With HISS+SOC, we obtain for the (100) surface of SrAgAl2Si (No. 44) (slab thickness = 4.2 Å) a density of states within about 0.2 eV of the Fermi energy of 0.360 states/eV per atom.
Calculations on a free-standing 2D crystal of Nb4GeSe8 (No. 12) (1L) with r²SCAN+SOC yield a density of states within about 0.2 eV of the Fermi energy of 0.512 states/eV per atom.
With PBEsol, we obtain for the (110) surface of Heusler ScCu2Ga (No. 225) (slab thickness = 10.8 Å) a density of states within about 0.2 eV of the Fermi energy of 0.501 states/eV per atom.
With MS0, we obtain for the (110) surface of TaNbMoMn (No. 99) (slab thickness = 8.8 Å) (remark: doubtful: the cells may be in different spin or electronic states, so their differences needn't come from the stated change) a density of states within about 0.2 eV of the Fermi energy of 0.811 states/eV per atom.
With r2SCAN, we obtain for the (100) surface of LaPtPdAl2 (No. 129) (slab thickness = 4.4 Å) (remark: doubtful) a density of states within about 0.2 eV of the Fermi energy of 0.496 states/eV per atom.
Calculations on a (100) film of Ca2MgPt2 (about 9 Å thick, with Sr for the outermost Ca) with r2SCAN (remark: doubtful) yield a density of states within about 0.2 eV of the Fermi energy of 0.467 states/eV per atom.
Calculations on the (110) surface of TiTa (No. 123) (slab thickness = 8.2 Å) with r2SCAN yield a density of states within about 0.2 eV of the Fermi energy of 1.131 states/eV per atom.
Calculations on a film, in (100) orientation, of Au2Ag12In5 (thickness: approx. 13 Å, indexing: ordered cell, substitution: Pd for outermost In) with HSE06 yield a density of states within about 0.2 eV of the Fermi energy of 0.232 states/eV per atom.
Calculations on the (100) surface of CaAu2Zn5 (No. 71) (slab thickness = 9.5 Å) with r2SCAN yield a density of states within about 0.2 eV of the Fermi energy of 0.421 states/eV per atom.
Calculations on the (100) surface of Ag3Cu (No. 129) (slab thickness = 7.1 Å) with HSE06 yield a density of states within about 0.2 eV of the Fermi energy of 0.231 states/eV per atom.
Calculations on the (110) surface of MgZr3Ti2 (No. 123) (slab thickness = 4.3 Å) with r2SCAN yield a density of states within about 0.2 eV of the Fermi energy of 1.074 states/eV per atom.
With MS-B86bl, we obtain for V3Mo2 (No. 166) a density of states within about 0.2 eV of the Fermi energy of 0.833 states/eV per atom.
Calculations on the (100) surface of LaPdSn2 (No. 63) (slab thickness = 6.7 Å) with PBEsol yield a density of states within about 0.2 eV of the Fermi energy of 0.901 states/eV per atom.
With r²SCAN+SOC, we obtain for the (11-20) surface of Mo2C (No. 166) (slab thickness = 10.4 Å) a density of states within about 0.2 eV of the Fermi energy of 0.793 states/eV per atom.
With MS-PBEl, we obtain for Mn2Au3Al (No. 99) a density of states within about 0.2 eV of the Fermi energy of 0.290 states/eV per atom, a degree of spin polarisation around EF of -5.52 % and a largest local magnetic moment (spin contribution) of 4.139 μB.
Calculations on the (10-10) surface of Mg5Cu (No. 189) (slab thickness = 4.6 Å) with PBEsol (remark: doubtful) yield a density of states within about 0.2 eV of the Fermi energy of 0.505 states/eV per atom.